r²SCAN+SOC run on SrLaPd2As2 in #44 (remark: doubtful: it includes the strain energy of another functional's geometry) finished: E_mix (ref. LaPdAs and SrPdAs, both P63/mmc) = -10.29 meV/atom